DFT results

With SOGGA, we obtain for ScGe in P21/m a density of states within about 0.4 eV of the Fermi level of 0.501 states/eV per atom.
With HSE06, we obtain for Cu substituting for Mg in MgZn2Se3 in I-4m2 (20% Cu) a calculated widest gap near the Fermi level of 1.812 eV, a net spin moment of the cell of 1 μB and a largest spin moment on one atom of 0.456 μB.
With r²SCAN+rVV10, we obtain for a W substitutional on Nb ($\mathrm{W_{Nb}}$) in Heusler NbCo$_{2}$Al (on 1 of 8 sublattice sites) (remark: doubtful: it includes the strain energy of another functional's geometry) a substitution energy of 0.79 eV.
Calculations on a (0001) film of NbCo3 (about 14 Å thick, with Ir for the outermost Co) with r²SCAN yield a work function of 5.38 eV.
Calculations on orthorhombic SrMg$_{4}$Ga$_{2}$ in #65 with AM05 yield a density of states within about 0.4 eV of the Fermi level of 0.415 states/eV per atom.
With rVV10, we obtain for trigonal Pd$_{4}$SeS$_{7}$ in #156 a formation energy of -0.30 eV/atom.
With HSE12, we obtain for rhombohedral Zr$_{3}$TiNb$_{3}$N$_{8}$ in #166 a density of states within about 0.4 eV of the Fermi level of 0.263 states/eV per atom.
With GGA-PBEsol, we obtain for hexagonal InZr4SiC2 in P-6m2 a lowest optical phonon at the zone centre (negative if imaginary) of 72.76 cm⁻¹.
With LDA, we obtain for a monoclinic CdGeO$_{3}$(001) slab in #15 (10.5 Å thick) an electron affinity of 5.58 eV.
With WC, we obtain for Bi substituting for Sb in Ba2ScSbO6 in Fm-3m (1 in 4) (remark: doubtful: it includes the strain energy of another functional's geometry) a substitution energy of 2.63 eV.
With SevenNet-l3i5 (machine-learned potential), we obtain for tetragonal AgCu$_{2}$PSe$_{4}$ in #121 (remark: without LO-TO splitting) a highest zone-center phonon frequency of 324 cm-1.
Calculations on a rhombohedral B$_{2}$PSb(11$\bar{2}$0) slab in #160 (8.6 Å thick) with rSCAN yield an ionization energy of 5.08 eV.
With HSE06, we obtain for orthorhombic GaTaO$_{4}$ in #33 a calculated smallest direct gap of 4.930 eV.
Calculations on a monoclinic Ga$_{2}$AlP$_{3}$(010) slab in #9 (17.3 Å thick) with LDA yield a calculated band gap of 1.05 eV.
With r²SCAN+rVV10, we obtain for a Li substitutional on Al ($\mathrm{Li_{Al}}$) in ScAlO$_{3}$ perovskite (on 1 of 8 sublattice sites) (remark: doubtful: the moment doesn't fit the electron count, so bands are partly filled on this k-mesh) a net spin moment of the cell of 1.891 μB and a largest spin moment on one atom of 0.238 μB.
With r²SCAN+rVV10, we obtain for monoclinic CoTeI in #12 a lattice constant a of 14.21 Å, a lattice constant b of 3.743 Å, a lattice constant c of 6.639 Å, a density of 6.662 g/cm³, a mean distance to the nearest neighbour of 2.555 Å and a β of the conventional cell of 117.8 °.
With r²SCAN, we obtain for the (010) surface of PtSbSe in Pmn21 (10.3 Å film) a surface energy of 1.30 J/m2.
Calculations on Sn substituting for In in LaZnIn in P63mc (1 in 8) with vdW-DF2 (remark: doubtful: it includes the strain energy of another functional's geometry) yield a substitution energy of -0.21 eV.
With rev-vdW-DF2, we obtain for a Br substitutional on Te ($\mathrm{Br_{Te}}$) (site 1 of 3) in orthorhombic WMoSeTe$_{3}$ in #25 (on 1 of 12 sublattice sites) a substitution energy of 0.30 eV.
Calculations on the (100) surface of LaPtPdGa2 in P4/nmm (6.5 Å film) with HSE06 yield a density of states within about 0.2 eV of the Fermi level of 0.410 states/eV per atom.
Calculations on Au substituting for Ti in Ti2C in I41/amd (1 in 16) with GGA-PBEsol yield a density of states within about 0.4 eV of the Fermi level of 0.674 states/eV per atom.
Calculations on the (100) surface of TaSn2 in Fddd (8.4 Å film) with optPBE-vdW yield a density of states within about 0.2 eV of the Fermi level of 0.703 states/eV per atom.
With r²SCAN+rVV10+SOC, we obtain for AgCu2Al2 in P4/mbm (remark: doubtful: it includes the strain energy of another functional's geometry) a formation energy of -0.09 eV/atom.
Calculations on an orthorhombic TiMo$_{6}$(100) slab in #69 (7.8 Å thick) with PET-OMat-S (machine-learned potential) yield a surface energy of 2.99 J/m2.
Calculations on the (010) surface of BaCuSn in C2/m (4.4 Å film) with r²SCAN+SOC yield a surface energy of 0.82 J/m2.
With r²SCAN+rVV10, we obtain for a neutral vacant Ge site ($\mathrm{Va_{Ge}}$) in tetragonal SrRhGeSi$_{2}$ in #107 (supercell of 25 atoms) a density of states within about 0.4 eV of the Fermi level of 0.389 states/eV per atom.
With r²SCAN-L, we obtain for the (10-10) surface of YAgSn in P63mc (16.2 Å film) a density of states within about 0.2 eV of the Fermi level of 0.387 states/eV per atom.
Calculations on Sc substituting for Cu in chalcopyrite CuGaSe2 in I-42d (1 in 8) with optB88-vdW yield a calculated gap between filled and empty levels of 0.000 eV.
With mBEEF, we obtain for a Cu substitutional on Al ($\mathrm{Cu_{Al}}$) (11-fold site) in δ-Pd$_{2}$Al$_{3}$ (dopant: Cu, 11.1%) a density of states within about 0.4 eV of the Fermi level of 0.302 states/eV per atom.
With HSEsol, we obtain for a neutral vacant Pd site ($\mathrm{Va_{Pd}}$) (site 4 of 4) in tetragonal Nb$_{2}$Pd$_{9}$Bi in #123 (supercell of 24 atoms) a density of states within about 0.4 eV of the Fermi level of 0.489 states/eV per atom.
With GGA-PBEsol, we obtain for a Se substitutional on I ($\mathrm{Se_{I}}$) in a sheet of SrHI (on 1 of 8 sublattice sites) (remark: doubtful: two programs disagree under PBEsol) a largest spin moment on one atom of 0.515 μB.
Calculations on a monoclinic Ta$_{4}$W$_{3}$Mo$_{4}$(110) slab in #12 (4.4 Å thick) with r²SCAN+SOC yield a density of states within about 0.2 eV of the Fermi level of 1.023 states/eV per atom.